Calculations on the (Al_{Hf} + Y_{Hf}) complex in monoclinic hafnium oxide (charge -1, spin 1/2, about C1 symmetry, nucleus: Hf with 7 O at 2.03 to 2.28 Å, 3.71 Å from the atom with the most spin) with PBEsol on HSE06 geometries (remark: this charge is never the stable one) yield a Voronoi spin population of the atom of 0.001 electrons.

Calculations on the (Si_{Ga} + N_{i}) complex in GaN (gallium nitride) (charge +1, spin 1/2, about Cs symmetry, nucleus: Ga with 4 N at 1.90 to 1.92 Å, 1.9 Å from the atom with the most spin, mean of 2 alike) with HSE06 (remark: the isotropic part lacks core polarization) yield a smallest-magnitude principal value of the ⁶⁹Ga hyperfine tensor of -77.9 MHz, an intermediate-magnitude principal value of the ⁶⁹Ga hyperfine tensor of -79.5 MHz and a principal value of A(⁶⁹Ga) with the greatest magnitude of -84.3 MHz.

Calculations on inward diffusion of C at the stepped Ru(10-15) surface (1.0 C atoms/nm², from its most stable site up to 2.15 Å deep to that 2.15 to 4.3 Å deep) with RPBE on rescaled rev-vdW-DF2 geometries (remark: not checked against measurements; not the effective barrier, as the route passes a lower minimum that would trap the atom) yield an energy of the saddle point relative to the starting site, without zero-point energy of 2.29 eV.

Calculations on a Ga atom (bonded to 5 O at 1.84 to 2.08 Å; 2.5 Å from the defect's centre; 5.7 Å into the amorphous InGa3Zn2O8 from the other interface) at an O vacancy with added 2 H (charge +4; 6.2 Å into the amorphous InGa3Zn2O8 from the interface) in a stack of a-HfO2/a-InGa3Zn2O8 stack with HSE06 ΔSCF (remark: atoms' shifts narrowly missed their lab check; one small model of the interface; includes a wider rearrangement of the stack; atoms move off their sites; the passivant doesn't stay bonded at the defect) yield a Ga 2p BE shift (reference: mean peak position inside the amorphous InGa3Zn2O8, defect absent) of 0.62 eV.